Calculated properties

Formula & Symmetry & System & Method & Remark & Separation of the silicon–nitrogen neighbours most extended by the load when sheared to 0% strain [Å] & Separation of the silicon–nitrogen neighbours most extended by the load when sheared to 1.4% strain [Å] & Separation of the silicon–nitrogen neighbours most extended by the load when sheared to 3.5% strain [Å] & Separation of the silicon–nitrogen neighbours most extended by the load when sheared to 7% strain [Å] & Separation of the silicon–nitrogen neighbours most extended by the load when sheared to 10.5% strain [Å] & Separation of the silicon–nitrogen neighbours most extended by the load when sheared to 14% strain [Å] \\
\hline
Si$_{3}$N$_{4}$ & P31c, #159 & α-Si3N4-type structure, in shear on (0001) along [11-20], other stresses relaxed & r2SCAN & the indices depend on the axes' setting, which may be turned 180° about c from the usual one & 1.737 & 1.741 & 1.748 & 1.760 & 1.775 & 1.791 \\